Simulation summary

- non-crystalline InGaZnO4 formed by cooling at 3 kelvin per picosecond, In atom (bonded to 5 O at 2.08 to 2.24 Å), pristine, quenched model 1: r²SCAN with semicore states (remark: such values missed their lab check, which had only other elements; a learned potential made the glass) ¹¹⁵In NMR quadrupolar coupling parameter C_Q 446 MHz